First-principles data

formula  symmetry  system  method  remark  defect formation enthalpy ΔH$_{f}$ [eV]
O$_{8}$SiSnZn$_{4}$  I$\bar{4}$, no. 82  neutral point defect O$_\text{i}$, 28-atom cell, μ$_{i}$ = μ$_{i}$(pure element)  MACE-MPA-0 (machine-learned potential)  -  1.6
PtTl$_{2}$  I4/mcm, no. 140  neutral point defect Tl$_\text{i}$, 24-atom cell, Tl-rich growth conditions  r2SCAN+SOC  doubtful: it includes the strain energy of another functional's geometry  2.0
β-N$_{2}$SZr$_{2}$  -  neutral point defect Zr$_\text{i}$, 40-atom cell, μ$_{i}$ = μ$_{i}$(pure element)  DFT (r2SCAN)  doubtful: it includes the strain energy of another functional's geometry  5.0
MnO  R-3m  neutral Mn vacancy, 28-atom cell, Mn-rich  DFT (r2SCAN)  doubtful: it includes the strain energy of another functional's geometry  1.9
HfTaS2Te2  -  neutral Hf vacancy in a sheet, 36-atom cell, from the pure elements  DFT (PBE)  doubtful: it includes the strain energy of another functional's geometry  3.2
rock-salt tin selenide  -  neutral point defect Sn$_\text{Se}$, 32-atom cell, Sn-rich growth conditions  DFT (PBEsol)  doubtful: it includes the strain energy of another functional's geometry  0.7
CdHg2Zn2Te5  Imm2  neutral Te vacancy (next to 4 Zn), 30-atom cell, from the pure elements  PW91  doubtful: it includes the strain energy of another functional's geometry  2.7
O$_{9}$Pb$_{3}$Ti$_{2}$Zr  P4mm, no. 99  neutral point defect V$_\text{Pb}$ (site 3 of 3), 30-atom cell, μ$_{i}$ = μ$_{i}$(pure element)  DFT (PBE)  doubtful  4.8
GeHf$_{2}$O$_{8}$Sn  Immm, no. 71  neutral point defect V$_\text{O}$ (next to 2 Hf and 1 Sn), 36-atom cell, μ$_{i}$ = μ$_{i}$(pure element)  MACE-MPA-0 (machine-learned potential)  -  4.8
Cd$_{2}$S$_{3}$SeZn$_{2}$  P3m1, no. 156  neutral point defect V$_\text{Cd}$ (next to 1 S and 3 Se), 32-atom cell, μ$_{i}$ = μ$_{i}$(pure element)  PET-OMAD-S (machine-learned potential)  -  2.6
ordered Sc$_{0.625}$Al$_{0.375}$N  P$\bar{6}$m2, no. 187  neutral point defect V$_\text{N}$ (site 4 of 5), 48-atom cell, μ$_{i}$ = μ$_{i}$(pure element)  SevenNet-l3i5 (machine-learned potential)  -  2.9
AsGa$_{3}$Sb$_{2}$  P3m1, no. 156  neutral point defect As$_\text{Sb}$ (site 1 of 2), biaxial ε$_{∥}$ = +3% in (0001) ({111} in cubic indices), 24 atoms/cell, μ$_{i}$ from the pure elements  DFT-LDA  -  -0.2
SiO2  C2221  neutral F interstitial, 36-atom cell, Si-rich  DFT-LDA  -  0.0
HfN$_{3}$TiZr  P3m1, no. 156  neutral point defect V$_\text{Ti}$, 24-atom cell, μ$_{i}$ = μ$_{i}$(pure element)  PET-OMat-S (machine-learned potential)  -  2.9
ordered Ga$_{0.5}$Al$_{1.5}$O$_{3}$  R3, no. 146  neutral point defect O$_\text{i}$, 40-atom cell, μ$_{i}$ = μ$_{i}$(pure element)  DFT (PBEsol)  -  3.4
Al$_{6}$TaTi  P4/mmm, no. 123  neutral point defect V$_\text{Ta}$, 32-atom cell, μ$_{i}$ = μ$_{i}$(pure element)  TPSS  doubtful: it includes the strain energy of another functional's geometry  1.9
Al$_{3}$N$_{2}$P  P3m1, no. 156  neutral point defect Li$_\text{i}$, 24-atom cell, μ$_{i}$ = μ$_{i}$(pure element)  DFT (PBE)  -  0.5
C$_{5}$PbSi$_{4}$  R3m, no. 160  neutral point defect V$_\text{C}$ (site 2 of 5), 30-atom cell, μ$_{i}$ = μ$_{i}$(pure element)  DFT (PBE)  -  2.7
AsBaFZn  P4/nmm, no. 129  neutral point defect V$_\text{Zn}$, 32-atom cell, μ$_{i}$ = μ$_{i}$(pure element)  SevenNet-l3i5 (machine-learned potential)  -  1.2
BiO$_{2}$Y$_{2}$  I4/mmm, no. 139  neutral point defect V$_\text{Y}$, (001) biaxial strain ε = -0.75% (indexed on the ordered crystal's axes), 25 atoms per cell, elemental reference states  DFT (PBEsol)  -  7.4
MoSSeTe$_{2}$W  P3m1, no. 156  neutral point defect V$_\text{S}$ (next to 3 Mo), 36-atom cell, μ$_{i}$ = μ$_{i}$(pure element)  DFT (PBE)  doubtful: it includes the strain energy of another functional's geometry  3.1
MgZnO2  R3m  neutral O interstitial, 28-atom cell, from the pure elements  DFT (r2SCAN)  -  1.5
O$_{6}$PbSrTi$_{2}$  Pmm2, no. 25  neutral point defect O$_\text{i}$, 30-atom cell, μ$_{i}$ = μ$_{i}$(pure element)  MACE-MPA-0 (machine-learned potential)  -  0.9
Ti2SiGe  P21/m  neutral Ti vacancy (site 4 of 4), 32-atom cell, from the pure elements  DFT (r2SCAN)  doubtful: it includes the strain energy of another functional's geometry  2.5